Calculated properties

When tetragonal BeCu2SiTe4 (101) in I-42m is calculated with r2SCAN, the surface energy γ is 0.39 J m-2.
We ran r2SCAN on the (121) surface of Ba2Sb2O7 in Imma (remark: may be polar) and found that its surface energy γ is 1.23 J m-2.